Calculated properties

crystal & symmetry & case & functional & remark & result \\
\hline
freestanding ZrO$_2$ membrane with (001) faces and 3 cation layers, derived from the polar oIII polymorph (Pca2_1) & - & bare slab, polar direction along c & r2SCAN+rVV10 & not checked against measurements; it may have no barrier to the lower form; only metastable & vacuum level difference between the polar faces (positive minus negative) -2.25 eV \\
Nb & Im$\bar{3}$m, no. 229 & Ir solute & r²SCAN & this method missed its lab check & equilibrium E$_a$ for interstitial diffusion, from the ground-state site 3.71 eV \\
(0001) surface of α-Al$_2$O$_3$, hydroxylated with 15.3 bridging OH per nm² & - & reaction O-H* + O-In(OH)2* → (O)2In(OH)* + H2O (condensation; following O-H* + InMe3 → O-InMe2* + CH4 and then O-InMe2* + H2O → O-InMe(OH)* + CH4 and then O-InMe(OH)* + H2O → O-In(OH)2* + CH4; the grafted In is bonded to one O and two OH of the surface), simulation cell of area 1.37 nm² & transition-state theory on rev-vdW-DF2//r2SCAN+rVV10 & not checked against measurements; the products lie above the transition state & base-10 logarithm of the rate constant in s⁻¹ for crossing the activation barrier at 100 °C 4.3; base-10 logarithm of the rate constant in s⁻¹ for crossing the activation barrier at 200 °C 6.1; base-10 logarithm of the rate constant in s⁻¹ for crossing the activation barrier at 300 °C 7.3; base-10 logarithm of the rate constant in s⁻¹ for crossing the activation barrier at 400 °C 8.1 \\
amorphous In-Zn-O with In:Zn = 1:2 & - & O atom (bonded to 3 In; 3.70 Å from the defect) at an O vacancy (charge +2; the missing O was bonded to 2 In and 2 Zn; nearest metals Zn at 2.1 Å, Zn at 2.3 Å, In at 2.4 Å, In at 2.4 Å and Zn at 2.8 Å) & r²SCAN & such values missed their lab check; a learned potential made the glass; includes a lasting rearrangement of the glass & ¹⁷O C_Q 4.52 MHz; electric field gradient asymmetry parameter 0.07 \\
reaction Rh(CH2CHCHCH2)(Cp)* + O* → Rh(CH2CHCHCH)(Cp)* + OH* on Rh(100) & - & - & RPBE//rev-vdW-DF2 & this method puts whole depositions too far uphill; an adsorbate's ring lies on the surface, and has nearly left its metal & ΔE$_{rxn}$ (species adsorbed separately) -0.35 eV \\
vitreous La$_2$O$_3$ & - & reaction La-O + H2O → La-OH + H-O of one molecule with one La-O bond, at one 2.34 Å bond picked as typical, with the attacked La bonded to 7 O, and the leaving O to 4 La at angles of 96°, 102° and 102° to the bond, with the molecule beside it, before it reacts & r2SCAN+rVV10 & a learned potential made the glass; other bonds change too & separation between the La under attack and the departing O 2.43 Å; La(attacked)–O(molecule) distance 2.77 Å; distance between the attacking molecule's oxygen and the transferring hydrogen 1.04 Å; distance between the leaving O and the transferred H 1.42 Å \\
the gas-phase abstraction Co(Me-amd)2 + H → Co(CH3NC(CH3)NCH2)(Me-amd) + H2 & - & Me-amd: N,N'-dimethylacetamidinate & ωB97M-V//ωB97X-D3(BJ) & this method missed its lab check on activation energies; spin-contaminated; part of the path wasn't followed, so the barrier may be higher & Δ‡H at 298 K (triplet PES, referenced to separated reactants) -11.8 kJ mol⁻¹ \\
gas-phase dissociative ionization e⁻ + GeMe3(NiPr2) → GeMe2(NiPr2) + CH3⁺ + 2 e⁻ & - & - & B2GP-PLYP-D3(BJ)//ωB97X-D3(BJ) & not checked against measurements & thermodynamic energy threshold E$_{thr}$ at 0 K 12.99 eV \\
interstitial W in amorphous Ta$_3$N$_5$ & - & net charge +6, mean of the cells & r²SCAN & a learned potential made the glass; a saddle is unconfirmed & Q$_{Bader}$(W) at the saddle point of the migration path 2.44 e; net spin moment at the migration saddle point 0.0 μB; NN distance of W (migration transition state, TS) 1.83 Å; elastic strain energy of the glass network at the migration transition state 11.08 eV \\
reaction N$_2$H$_4$* → NH$_2$NH* + H* on Ru(0001) precovered with 1.3 DMBD per nm² & - & 1.59 nm² cell, dmbd: 2,3-dimethylbutadiene & harmonic transition-state theory on RPBE//rev-vdW-DF2 & any barrier to entering the layer is left out & log10 of the reactive sticking coefficient at 300 °C, neglecting site blocking by the layer -6.3 \\
amorphous SiO$_2$ surface with 4.1 OH groups per nm² & - & band of the symmetric Si-C stretch of CH3 bonded to Si (one mode per cell) at the reacting site before the step O-H* + O-SiMe2(NMe2)* → (O)2SiMe2* + HNMe2 (earlier: SiMe2(NMe2)2 binds at O-H and loses NMe2 as HNMe2), simulation cell of 1.5 nm² & r2SCAN+rVV10 & one small patch, and a learned potential made the glass & mean bond distance of the stretching bonds 1.852 Å; Cartesian force constant of the bonded pair projected onto the bond axis 15.7 eV/Å² \\
zincblende GaP & - & Mg-for-Ga substitution adjacent to the P vacancy, charge +1, spin 1/2, about C3v symmetry, nucleus: Ga with 4 P at 2.36 to 2.39 Å, 3.67 Å from the atom with the most spin, mean of 3 alike & DD-PBE0 on HSE06 geometries & this charge is never the stable one; the isotropic part lacks core polarization & A$_{iso}$(⁶⁹Ga) 12.0 MHz; dipolar hyperfine coupling T(⁶⁹Ga) (A∥ = A$_{iso}$ + 2T) 1.59 MHz \\